DFT results

pristine Co(0001), surface Co atom (bonded to 9 Co, and to F of the adsorbate; level with the adsorbate-free surface's top heavy atom; one of 6 alike) beside reacted ClF3 (split into Cl (on Co) and 3 × F (on Co)), surface concentration Γ = 1.19 nm⁻² by RPBE ΔSCF on r2SCAN+rVV10 geometries (remark: its lab check passed, but had no case like this; its calibration, in a metal, may not carry over; other products may be lower; about the mean of a spin-split line) => Co 2p3/2 core-electron binding energy (CEBE) from E$_F$ on a scale anchored to one measured line 778.13 eV
bare CoSi2(111), ending in a Si-Co-Si trilayer, surface Co atom (bonded to 7 Si, and to Ge of the adsorbate; 0.4 Å below the adsorbate-free surface's top heavy atom) beside reacted GeCl4 (split into Cl3Ge (on Co and Si) and Cl (on Co and Si)), coverage 0.91 per nm² by PBEsol ΔSCF on r2SCAN+rVV10 geometries (remark: its lab check passed, but had no case like this; its calibration, in a metal, may not carry over; other products may be lower) => Co 2p3/2 core-electron binding energy (CEBE) from E$_F$ on a scale anchored to one measured line 778.73 eV